First-principles data

Ga5AlAs6 [P3m1], at the lattice parameters of Ga5AlP6 by PBE → mean distance to the nearest neighbour 2.383 Å, mean distance from the As site to its 4 nearest neighbours 2.384 Å
SnSb2S2Te2, ultrathin sheet, in-plane strain: +1%, biaxial by PBEsol → mean distance to the nearest neighbour 2.866 Å, height between the outermost atoms 9.910 Å, shortest distance from Te to its first shell of neighbours 2.915 Å, longest distance from Te to its first shell of neighbours 2.961 Å
CaHgBi [F-43m], at the lattice parameters of CaAuBi by PBEsol → mean distance to the nearest neighbour 2.968 Å, mean distance from the Hg site to its 8 nearest neighbours 2.968 Å
Li2TaNbO6 [R-3], +3% uniaxial strain along [11-20], other dimensions held by PBE → mean distance to the nearest neighbour 2.009 Å, shortest distance from Nb to its first shell of neighbours 1.990 Å, longest distance from Nb to its first shell of neighbours 2.018 Å
face-centered cubic mercury by PBE (remark: doubtful) → mean distance to the nearest neighbour 3.528 Å, lattice constant a 4.989 Å, shortest distance from Hg to another atom 3.528 Å
lithium orthotitanate (Li4TiO4) [Cmcm], strained +2.25% in shear between [001] and [010] by PBEsol → mean distance to the nearest neighbour 1.878 Å, shortest distance from O to its first shell of neighbours 1.824 Å, longest distance from O to its first shell of neighbours 2.142 Å
Cr2VAs2I2 [C2/m], ε = +2.4% along [001], all other strain components zero by PBEsol → mean distance to the nearest neighbour 2.553 Å, shortest distance from As to its first shell of neighbours 2.447 Å, longest distance from As to its first shell of neighbours 2.505 Å
FeTeS [Pmn21], strained +4.5% in shear between [001] and [100] by PBEsol → mean distance to the nearest neighbour 2.330 Å, shortest distance from Te to its first shell of neighbours 2.449 Å, longest distance from Te to its first shell of neighbours 2.592 Å
V5CN4 [R-3m], +2% biaxial strain in the (11-20) plane, other dimensions held by r2SCAN → mean distance to the nearest neighbour 2.061 Å, shortest distance from N to its first shell of neighbours 2.064 Å, longest distance from N to its first shell of neighbours 2.179 Å
indium(III) telluride (In2Te3) [Imm2], ε = +3% along [001], all other strain components zero by PBE → mean distance to the nearest neighbour 2.812 Å, shortest distance from Te to its first shell of neighbours 2.769 Å, longest distance from Te to its first shell of neighbours 2.901 Å
ordered Ge0.5Si2.5N4 [Pm], ε = -2.25% along [001], all other strain components zero by PBE → mean distance to the nearest neighbour 1.735 Å, shortest distance from Ge to its first shell of neighbours 1.798 Å, longest distance from Ge to its first shell of neighbours 1.835 Å
CoNi3Si8 [Pm-3m], under biaxial strain of +1.5% in the (001) plane, other dimensions fixed by PBEsol → mean distance to the nearest neighbour 2.330 Å, shortest distance from Ni to its first shell of neighbours 2.348 Å, longest distance from Ni to its first shell of neighbours 2.350 Å
ordered MgGa0.5Al1.5O4 [Cm], ε = +2.4% along [010], all other strain components zero by PBEsol → mean distance to the nearest neighbour 1.916 Å, shortest distance from O to its first shell of neighbours 1.776 Å, longest distance from O to its first shell of neighbours 2.061 Å
TiO2 [P3221], +2.4% biaxial strain in the (11-20) plane, other dimensions held by PBEsol → mean distance to the nearest neighbour 1.828 Å, shortest distance from Ti to its first shell of neighbours 1.825 Å, longest distance from Ti to its first shell of neighbours 1.831 Å
NbAg [P4/mmm], on the lattice of NbRu by r2SCAN → mean distance to the nearest neighbour 2.743 Å, mean distance from the Ag site to its 14 nearest neighbours 2.923 Å
HfGeSi2O8 [Pm], +3% biaxial strain in the (010) plane, other dimensions held by PBEsol → mean distance to the nearest neighbour 1.880 Å, shortest distance from Hf to its first shell of neighbours 2.011 Å, longest distance from Hf to its first shell of neighbours 2.183 Å
SrBi2O4, ultrathin sheet, in-plane strain: -0.75%, biaxial by PBE → mean distance to the nearest neighbour 2.151 Å, height between the outermost atoms 6.547 Å, shortest distance from Bi to its first shell of neighbours 2.044 Å, longest distance from Bi to its first shell of neighbours 2.285 Å
Pt3In [Pm-3m], at the lattice parameters of Cd3In by PBE → mean distance to the nearest neighbour 3.235 Å, mean distance from the Pt site to its 12 nearest neighbours 3.235 Å
AgBi2Au [Cmmm], at the lattice parameters of AgIn2Au by LDA → mean distance to the nearest neighbour 2.774 Å, mean distance from the Bi site to its 10 nearest neighbours 3.002 Å
Ti2ZrMoSi4 [Pm], ε = +3.6% along [100], all other strain components zero by PBE → mean distance to the nearest neighbour 2.534 Å, shortest distance from Si to its first shell of neighbours 2.428 Å, longest distance from Si to its first shell of neighbours 2.885 Å
ordered Hf0.5Ti0.5Ge [Cmmm], ε = +3% along [010], all other strain components zero by PBE → mean distance to the nearest neighbour 2.665 Å, shortest distance from Hf to its first shell of neighbours 2.759 Å, longest distance from Hf to its first shell of neighbours 3.193 Å
LaIn6 [P4/nbm], ε = +3% along [100], all other strain components zero by PBEsol → mean distance to the nearest neighbour 2.941 Å, shortest distance from In to its first shell of neighbours 2.757 Å, longest distance from In to its first shell of neighbours 3.542 Å
As2S2Te [I41md], at the lattice parameters of Sb2S2Te by r2SCAN+D3(BJ) → mean distance to the nearest neighbour 2.375 Å, mean distance from the As site to its 2 nearest neighbours 2.281 Å
bcc iron, under biaxial strain of +3% in the (001) plane, other dimensions fixed by PBE → mean distance to the nearest neighbour 2.505 Å, shortest distance from Fe to its first shell of neighbours 2.505 Å, longest distance from Fe to its first shell of neighbours 2.505 Å
SnPbSi6 [R3m], under biaxial strain of -1.5% in the (0001) plane, other dimensions fixed by PBE → mean distance to the nearest neighbour 2.436 Å, shortest distance from Pb to its first shell of neighbours 2.595 Å, longest distance from Pb to its first shell of neighbours 2.746 Å
HfNbS4, ultrathin sheet, in-plane strain: +2%, biaxial by PBE → mean distance to the nearest neighbour 2.517 Å, height between the outermost atoms 2.956 Å, shortest distance from Nb to its first shell of neighbours 2.505 Å, longest distance from Nb to its first shell of neighbours 2.515 Å
InGa3N3As [P3m1], ε = +2.4% along [0001], all other strain components zero by PBEsol → mean distance to the nearest neighbour 2.051 Å, shortest distance from As to its first shell of neighbours 2.359 Å, longest distance from As to its first shell of neighbours 2.568 Å
hexagonal lanthanum chloride, under biaxial strain of -2.4% in the (0001) plane, other dimensions fixed by PBEsol → mean distance to the nearest neighbour 2.879 Å, shortest distance from Cl to its first shell of neighbours 2.879 Å, longest distance from Cl to its first shell of neighbours 2.903 Å
A15 V3Ga [Pm-3n], +3.6% shear strain between [001] and [110] by PBE → mean distance to the nearest neighbour 2.464 Å, shortest distance from V to its first shell of neighbours 2.394 Å, longest distance from V to its first shell of neighbours 3.043 Å
Ba2MnMoO6 [Fm-3m], under biaxial strain of +4.5% in the (001) plane, other dimensions fixed by PBEsol → mean distance to the nearest neighbour 2.151 Å, shortest distance from Mn to its first shell of neighbours 2.064 Å, longest distance from Mn to its first shell of neighbours 2.244 Å
zinc tungstate (ZnWO4), ultrathin sheet, in-plane strain: +2%, biaxial by PBEsol → mean distance to the nearest neighbour 1.864 Å, height between the outermost atoms 4.321 Å, shortest distance from Zn to its first shell of neighbours 1.979 Å, longest distance from Zn to its first shell of neighbours 2.003 Å
Ir3Si [Pm-3m], at the lattice parameters of Ni3Si by PBE → mean distance to the nearest neighbour 2.480 Å, mean distance from the Ir site to its 12 nearest neighbours 2.480 Å